DFT results

Q: What does r2SCAN with spin–orbit coupling give for Ag2CdSnSeS3 (space group Cm)?
A: The SOC-induced valence-band spin splitting is 3 meV, the valence-band spin-splitting constant is 0.11 eV Å, the conduction band spin-splitting energy is 3 meV and the spin-splitting strength α in the conduction band is 0.33 eV Å.